Relaxed structures from a DFT study of W on C's site at the 30° Shockley partial in C (Fd-3m)

They can include metastable forms and reference structures, such as a clean host or a free molecule. Learned potentials proposed many of the starting structures, and made any amorphous part.

The defect in the dipole's cell (C575W, net moment 2 μB), relaxed in r2SCAN:
576
Lattice="13.4648 -12.3769 0.6472 12.7765 12.3769 -0.4994 0 0 10.0687" pbc="T T T"
C 7.856 5.905 -0.183
C 10.815 3.846 -0.059
C 16.619 4.386 -0.065
C 12.257 5.906 -0.058
C 16.609 5.917 -0.081
C 9.331 6.414 -0.12
C 13.71 6.421 -0.051
C 18.053 6.438 -0.123
C 9.346 7.958 -0.112
C 10.817 8.481 -0.058
C 9.404 1.779 -0.024
C 13.776 1.799 0.019
C 10.85 2.306 -0.016
C 15.211 2.321 0.001
C 15.18 3.861 -0.036
C 12.268 4.365 -0.045
C 13.718 7.961 -0.041
C 15.169 8.472 -0.047
C 10.855 10.031 -0.016
C 15.193 10.011 -0.014
C 12.331 10.547 0.017
C 8.117 -0.293 0.133
C 12.399 -0.263 0.089
C 9.509 0.236 0.077
C 13.832 0.255 0.073
C 8.143 -1.852 0.206
C 16.84 -1.792 0.182
C 6.735 -3.938 0.313
C 6.735 -2.453 0.303
C 19.804 -2.378 0.347
C 5.279 -4.425 0.375
C 19.811 -3.907 0.367
C 21.34 -2.13 0.494
C 3.852 -1.858 0.464
W 21.138 -0.281 0.533
C 3.887 -0.282 0.554
C 2.508 0.251 0.615
C 2.631 1.814 0.735
C 25.89 -0.259 0.752
C 24.479 0.276 0.775
C 4.13 2.313 0.8
C 4.16 3.857 0.86
C 21.672 2.402 1.011
C 21.681 3.926 1.012
C 5.642 4.349 0.975
C 7.118 6.426 1.042
C 8.608 3.836 1.136
C 18.777 4.439 1.134
C 18.776 5.949 1.118
C 6.027 -0.436 1.199
C 7.184 1.742 1.153
C 20.193 1.967 1.194
C 8.64 2.29 1.186
C 17.362 2.352 1.233
C 13.003 3.853 1.227
C 17.343 3.89 1.19
C 10.072 4.358 1.176
C 14.448 4.371 1.22
C 10.064 5.902 1.161
C 14.437 5.909 1.206
C 11.527 6.42 1.192
C 15.883 6.426 1.188
C 11.538 7.966 1.205
C 15.888 7.957 1.193
C 13.001 8.479 1.225
C 14.568 -0.257 1.346
C 11.659 0.25 1.337
C 15.988 0.267 1.331
C 11.595 1.792 1.269
C 15.939 1.814 1.269
C 13.036 2.312 1.264
C 13.035 10.023 1.264
C 14.494 10.538 1.27
C 11.759 -10.528 1.374
C 13.213 -10.022 1.379
C 13.245 -8.478 1.425
C 14.704 -7.974 1.443
C 13.235 -3.858 1.443
C 13.2 -2.318 1.412
C 10.289 -1.814 1.42
C 14.64 -1.801 1.407
C 10.229 -0.272 1.362
C 18.814 -0.188 1.402
C 7.348 0.202 1.351
C 10.355 -7.948 1.47
C 10.355 -6.419 1.481
C 14.713 -6.43 1.464
C 11.803 -5.907 1.46
C 16.174 -5.925 1.496
C 11.789 -4.372 1.453
C 16.163 -4.377 1.489
C 8.887 -3.877 1.498
C 17.624 -3.863 1.529
C 8.862 -2.342 1.465
C 17.591 -2.31 1.49
C 6.009 -1.907 1.549
C 19.055 -1.776 1.532
C 19.113 -6.467 1.617
C 7.454 -5.925 1.566
C 7.45 -4.409 1.559
C 20.585 -4.396 1.684
C 4.556 -3.912 1.657
C 4.572 -2.391 1.669
C 22.082 -3.907 1.795
C 22.104 -2.36 1.829
C 4.739 0.213 1.789
C 20.015 0.565 1.766
C 23.596 -1.81 1.886
C 1.79 -0.271 1.854
C 0.376 0.26 1.886
C 23.713 -0.229 2.005
C 22.346 0.392 2.121
C 4.866 1.763 2.055
C 22.397 1.906 2.221
C 6.386 2.243 2.301
C 6.385 3.816 2.284
C 20.956 4.444 2.304
C 7.857 5.905 2.337
C 19.48 2.514 2.428
C 19.488 3.981 2.386
C 7.859 4.346 2.354
C 16.607 5.922 2.438
C 9.33 6.416 2.401
C 18.052 6.447 2.398
C 9.343 7.963 2.414
C 9.396 1.778 2.496
C 13.774 1.8 2.538
C 18.067 1.872 2.505
C 10.847 2.304 2.503
C 15.207 2.323 2.521
C 10.813 3.846 2.459
C 15.178 3.864 2.483
C 12.267 4.365 2.473
C 16.616 4.391 2.456
C 12.257 5.907 2.459
C 13.711 6.422 2.466
C 13.72 7.963 2.476
C 10.814 8.485 2.459
C 15.174 8.475 2.47
C 10.846 10.035 2.499
C 15.206 10.016 2.501
C 12.324 10.547 2.533
C 13.919 -10.547 2.622
C 15.389 -10.035 2.649
C 12.403 -0.262 2.607
C 16.688 -0.245 2.628
C 9.47 0.238 2.608
C 13.831 0.257 2.593
C 18.054 0.286 2.607
C 11.057 -9.988 2.671
C 11.078 -8.459 2.708
C 15.426 -8.493 2.702
C 12.526 -7.956 2.697
C 12.531 -6.42 2.714
C 13.983 -5.912 2.718
C 9.618 -4.381 2.744
C 13.97 -4.373 2.712
C 11.058 -3.861 2.712
C 15.421 -3.861 2.726
C 11.026 -2.324 2.681
C 15.383 -2.32 2.692
C 8.12 -1.833 2.728
C 12.461 -1.805 2.659
C 16.824 -1.794 2.705
C 8.026 -0.301 2.661
C 16.899 -7.992 2.752
C 8.183 -6.422 2.801
C 16.91 -6.441 2.773
C 9.629 -5.909 2.755
C 18.38 -5.933 2.839
C 18.377 -4.369 2.825
C 6.716 -3.892 2.836
C 6.702 -2.35 2.824
C 5.274 -4.411 2.896
C 19.853 -3.843 2.891
C 19.851 -2.263 2.873
C 3.886 -1.858 2.979
C 21.382 -1.765 3.072
C 3.993 -0.302 3.059
C 2.555 0.246 3.115
C 2.643 1.81 3.247
C 25.874 -0.261 3.268
C 21.565 -0.178 3.304
C 24.46 0.274 3.297
C 20.208 0.491 3.278
C 4.136 2.307 3.312
C 4.165 3.858 3.374
C 21.676 2.434 3.511
C 21.685 3.942 3.534
C 5.645 4.352 3.49
C 20.236 1.967 3.606
C 18.774 5.953 3.645
C 7.121 6.438 3.556
C 7.163 1.734 3.68
C 8.633 2.284 3.705
C 8.605 3.833 3.654
C 13.003 3.853 3.745
C 17.341 3.894 3.714
C 10.071 4.356 3.693
C 14.448 4.372 3.739
C 18.775 4.446 3.661
C 10.063 5.902 3.677
C 14.436 5.909 3.724
C 11.527 6.421 3.708
C 15.882 6.425 3.708
C 11.538 7.967 3.72
C 15.886 7.955 3.713
C 13.002 8.479 3.741
C 18.922 -0.193 3.825
C 11.662 0.25 3.848
C 11.596 1.792 3.786
C 15.935 1.816 3.793
C 13.036 2.312 3.782
C 17.357 2.357 3.756
C 13.036 10.023 3.776
C 14.496 10.538 3.782
C 11.756 -10.532 3.894
C 13.211 -10.023 3.897
C 13.242 -8.479 3.943
C 13.199 -2.318 3.932
C 10.291 -1.814 3.932
C 14.639 -1.801 3.929
C 10.236 -0.271 3.871
C 14.562 -0.256 3.876
C 7.273 0.2 3.935
C 15.979 0.267 3.862
C 14.704 -7.972 3.961
C 10.355 -7.941 3.989
C 10.357 -6.415 4
C 14.714 -6.428 3.982
C 11.803 -5.906 3.979
C 16.177 -5.919 4.013
C 11.79 -4.371 3.971
C 16.168 -4.371 4.006
C 8.888 -3.877 4.01
C 13.234 -3.858 3.962
C 17.633 -3.849 4.045
C 8.864 -2.342 3.978
C 17.602 -2.297 4.003
C 19.07 -1.741 4.031
C 19.118 -6.458 4.132
C 7.454 -5.923 4.077
C 7.45 -4.408 4.067
C 20.594 -4.37 4.195
C 4.552 -3.915 4.182
C 4.563 -2.398 4.207
C 5.984 -1.904 4.16
C 22.076 -3.872 4.296
C 22.107 -2.316 4.343
C 23.604 -1.814 4.413
C 1.798 -0.272 4.358
C 4.663 0.219 4.372
C 0.378 0.259 4.39
C 5.973 -0.433 4.522
C 23.71 -0.246 4.532
C 22.291 0.3 4.584
C 4.846 1.773 4.583
C 22.37 1.869 4.708
C 6.379 2.256 4.82
C 6.382 3.822 4.8
C 20.959 4.439 4.819
C 7.857 5.911 4.85
C 19.523 2.409 4.901
C 19.51 3.929 4.889
C 7.858 4.349 4.869
C 9.329 6.422 4.911
C 18.052 6.441 4.919
C 9.341 7.977 4.921
C 9.404 1.779 5.011
C 18.112 1.847 5.003
C 10.85 2.305 5.018
C 15.209 2.322 5.041
C 10.815 3.844 4.975
C 15.179 3.862 5.003
C 12.268 4.364 4.99
C 16.617 4.389 4.976
C 12.257 5.906 4.975
C 16.608 5.919 4.959
C 13.711 6.421 4.983
C 13.719 7.961 4.992
C 10.817 8.485 4.975
C 15.17 8.472 4.987
C 10.856 10.03 5.018
C 15.194 10.01 5.019
C 12.331 10.545 5.049
C 13.921 -10.549 5.135
C 12.398 -0.262 5.129
C 16.756 -0.242 5.123
C 9.51 0.236 5.112
C 13.829 0.256 5.115
C 18.186 0.302 5.077
C 13.775 1.8 5.058
C 11.045 -10.01 5.181
C 15.392 -10.037 5.163
C 11.07 -8.469 5.223
C 15.427 -8.493 5.216
C 12.523 -7.962 5.213
C 12.53 -6.423 5.231
C 13.984 -5.913 5.235
C 13.972 -4.371 5.229
C 11.056 -3.861 5.23
C 15.427 -3.857 5.242
C 11.024 -2.323 5.199
C 15.392 -2.314 5.208
C 8.143 -1.852 5.242
C 12.459 -1.805 5.178
C 16.844 -1.787 5.217
C 8.118 -0.293 5.168
C 16.901 -7.992 5.267
C 8.18 -6.421 5.32
C 16.912 -6.439 5.288
C 9.628 -5.909 5.273
C 9.616 -4.38 5.262
C 18.381 -4.365 5.34
C 6.735 -2.452 5.339
C 18.383 -5.93 5.354
C 5.278 -4.422 5.415
C 6.735 -3.936 5.35
C 19.855 -3.836 5.404
C 19.858 -2.259 5.388
C 3.853 -1.858 5.497
C 21.384 -1.778 5.594
C 3.89 -0.282 5.586
C 2.512 0.25 5.646
C 25.884 -0.263 5.778
C 21.529 -0.22 5.792
C 24.462 0.268 5.806
C 2.634 1.815 5.768
C 4.132 2.315 5.832
C 4.162 3.86 5.893
C 21.676 2.402 6.013
C 21.684 3.923 6.043
C 5.644 4.353 6.007
C 20.248 0.432 6.098
C 20.252 1.899 6.128
C 7.121 6.436 6.07
C 6.027 -0.436 6.234
C 7.184 1.741 6.187
C 8.64 2.29 6.219
C 8.609 3.835 6.168
C 17.353 3.88 6.226
C 10.073 4.355 6.206
C 18.789 4.414 6.17
C 10.065 5.898 6.188
C 14.437 5.909 6.241
C 18.782 5.936 6.158
C 11.528 6.418 6.224
C 15.884 6.425 6.225
C 11.541 7.963 6.235
C 15.888 7.957 6.229
C 11.595 1.792 6.305
C 15.954 1.811 6.304
C 13.037 2.312 6.3
C 17.383 2.34 6.265
C 13.004 3.852 6.262
C 14.449 4.371 6.256
C 13.003 8.477 6.257
C 13.04 10.02 6.295
C 14.497 10.536 6.302
C 11.753 -10.539 6.406
C 13.211 -10.026 6.411
C 13.202 -2.318 6.448
C 14.646 -1.8 6.443
C 10.228 -0.273 6.398
C 14.583 -0.257 6.385
C 18.957 -0.211 6.376
C 7.348 0.202 6.385
C 11.659 0.25 6.374
C 16.018 0.266 6.366
C 13.242 -8.482 6.459
C 10.353 -7.951 6.504
C 14.704 -7.974 6.477
C 10.355 -6.42 6.516
C 14.714 -6.429 6.498
C 11.803 -5.909 6.495
C 16.178 -5.92 6.529
C 11.79 -4.372 6.487
C 16.169 -4.371 6.521
C 8.886 -3.878 6.533
C 13.236 -3.858 6.478
C 8.862 -2.343 6.501
C 17.608 -2.299 6.519
C 10.289 -1.815 6.455
C 19.118 -6.459 6.648
C 7.455 -5.927 6.603
C 7.449 -4.41 6.595
C 17.634 -3.851 6.56
C 6.009 -1.907 6.584
C 19.076 -1.753 6.551
C 20.595 -4.374 6.708
C 4.556 -3.912 6.694
C 4.572 -2.39 6.705
C 22.08 -3.882 6.808
C 4.739 0.213 6.823
C 22.114 -2.329 6.855
C 23.613 -1.822 6.927
C 1.797 -0.272 6.88
C 0.388 0.258 6.909
C 23.731 -0.254 7.038
C 22.315 0.293 7.062
C 4.866 1.763 7.088
C 22.378 1.862 7.211
C 6.386 2.243 7.334
C 6.385 3.815 7.316
C 20.961 4.426 7.332
C 19.532 2.39 7.434
C 19.517 3.911 7.408
C 7.859 4.344 7.384
C 7.857 5.902 7.363
C 9.333 6.406 7.42
C 18.056 6.437 7.432
C 9.349 7.943 7.425
C 9.395 1.778 7.53
C 18.12 1.835 7.525
C 10.847 2.304 7.537
C 10.813 3.845 7.492
C 15.184 3.86 7.517
C 12.267 4.364 7.507
C 16.624 4.383 7.489
C 12.257 5.906 7.493
C 16.611 5.916 7.473
C 13.711 6.422 7.5
C 13.721 7.962 7.51
C 10.82 8.474 7.489
C 15.175 8.475 7.504
C 10.859 10.021 7.534
C 15.207 10.016 7.535
C 12.407 -0.262 7.642
C 16.765 -0.246 7.644
C 9.47 0.238 7.642
C 13.841 0.255 7.626
C 18.191 0.288 7.611
C 13.781 1.799 7.572
C 15.217 2.319 7.554
C 12.336 10.542 7.564
C 13.924 -10.549 7.651
C 11.05 -10.014 7.695
C 15.392 -10.035 7.68
C 11.071 -8.471 7.739
C 15.427 -8.493 7.734
C 12.523 -7.963 7.729
C 12.53 -6.423 7.747
C 13.972 -4.372 7.745
C 11.058 -3.863 7.746
C 11.027 -2.324 7.715
C 15.393 -2.315 7.723
C 12.463 -1.805 7.694
C 16.843 -1.792 7.732
C 8.026 -0.301 7.696
C 16.9 -7.992 7.785
C 8.182 -6.433 7.834
C 16.91 -6.441 7.805
C 9.629 -5.914 7.788
C 13.984 -5.914 7.751
C 9.618 -4.383 7.779
C 15.426 -3.859 7.758
C 8.12 -1.834 7.763
C 18.381 -5.934 7.87
C 5.276 -4.415 7.93
C 18.379 -4.37 7.855
C 6.716 -3.894 7.87
C 19.855 -3.848 7.919
C 6.701 -2.351 7.859
C 19.859 -2.268 7.901
C 3.887 -1.857 8.013
C 21.401 -1.801 8.1
C 3.993 -0.301 8.093
C 2.557 0.245 8.147
C 25.904 -0.264 8.283
C 21.593 -0.216 8.279
C 24.512 0.264 8.307
C 2.643 1.809 8.28
C 4.136 2.306 8.345
C 4.163 3.854 8.407
C 21.683 2.414 8.532
C 5.643 4.347 8.522
C 21.686 3.927 8.559
C 7.117 6.422 8.585
C 7.162 1.734 8.714
C 20.26 1.904 8.679
C 8.633 2.284 8.739
C 8.604 3.833 8.687
C 17.353 3.878 8.742
C 10.071 4.355 8.726
C 18.789 4.411 8.686
C 10.064 5.899 8.709
C 18.782 5.933 8.671
C 11.527 6.418 8.743
C 15.883 6.423 8.74
C 15.886 7.954 8.747
C 20.312 0.428 8.837
C 11.597 1.792 8.819
C 15.953 1.81 8.82
C 13.038 2.312 8.814
C 17.38 2.34 8.782
C 13.004 3.852 8.778
C 14.449 4.37 8.771
C 14.437 5.908 8.757
C 11.54 7.963 8.754
C 13.002 8.478 8.775
C 13.039 10.022 8.812
C 14.498 10.538 8.818
C 11.771 -10.536 8.918
C 13.217 -10.022 8.925
C 10.236 -0.271 8.904
C 14.581 -0.258 8.9
C 18.952 -0.213 8.904
C 11.663 0.25 8.881
C 16.013 0.265 8.883
C 13.245 -8.479 8.975
C 14.704 -7.973 8.993
C 10.356 -7.948 9.02
C 10.356 -6.419 9.032
C 14.713 -6.43 9.014
C 11.803 -5.908 9.012
C 16.175 -5.924 9.046
C 11.79 -4.372 9.004
C 16.166 -4.376 9.037
C 8.887 -3.88 9.043
C 13.236 -3.858 8.995
C 8.864 -2.344 9.011
C 13.202 -2.318 8.964
C 17.599 -2.309 9.034
C 10.291 -1.815 8.966
C 14.645 -1.801 8.959
C 7.272 0.2 8.969
C 7.456 -5.932 9.108
C 7.45 -4.413 9.1
C 17.627 -3.863 9.076
C 19.061 -1.779 9.064
C 19.113 -6.469 9.164
C 20.587 -4.402 9.219
C 4.552 -3.916 9.214
C 4.562 -2.398 9.24
C 5.984 -1.904 9.194
C 22.093 -3.936 9.296
C 22.118 -2.422 9.337
C 23.619 -1.833 9.442
C 1.801 -0.271 9.394
C 4.661 0.219 9.407
C 0.385 0.26 9.423
C 22.508 0.385 9.44
C 23.796 -0.249 9.536
C 5.972 -0.433 9.557
C 4.844 1.772 9.618
C 22.425 1.886 9.703
C 6.381 3.819 9.835
C 6.378 2.255 9.855
C 19.509 3.922 9.934
C 7.858 4.346 9.904
C 20.958 4.429 9.852
C 18.105 1.844 10.046
C 19.515 2.401 9.973
C 18.168 0.299 10.14
C 13.923 -10.549 10.168
C 11.07 -9.987 10.21
C 15.391 -10.038 10.197
C 12.528 -7.956 10.247
C 11.024 -2.323 10.232
C 15.391 -2.316 10.241
C 12.46 -1.805 10.21
C 16.749 -0.244 10.162
C 11.081 -8.459 10.256
C 15.425 -8.496 10.25
C 16.896 -7.999 10.301
C 16.905 -6.452 10.322
C 12.532 -6.42 10.265
C 9.627 -5.912 10.306
C 13.985 -5.912 10.269
C 9.616 -4.381 10.295
C 13.972 -4.372 10.263
C 11.056 -3.862 10.263
C 15.425 -3.859 10.276
C 8.181 -6.427 10.351
C 18.368 -5.951 10.388
C 18.358 -4.405 10.373
